DFT results

magnesium mercury telluride MgHgTe2 (Cm) by GGA-PBEsol -> mean electron mass 0.07 m_e
Nb4S3Se5 (P3m1) by HSE06+D3(BJ) -> density of states within about 0.4 eV of the Fermi level 0.604 states/eV per atom, shear modulus (Hill average) 26.78 GPa, Young's modulus (Hill average) 70.01 GPa, elastic constant C11 184.7 GPa, elastic constant C12 61.25 GPa, elastic constant C13 13.20 GPa